Computed values

Formula	Space group	Functional	Result
Mg2AuGe (magnesium gold germanide)	No. 123	r2SCAN	ρλ product along the least favorable axis 10.3 ×10⁻¹⁶ Ω m²
CaRuO3 (calcium ruthenium oxide)	No. 148	r2SCAN	average Bader volume of Ca 11.8 Å³; average Bader volume of Ru 11.1 Å³; average Bader volume of O 13.2 Å³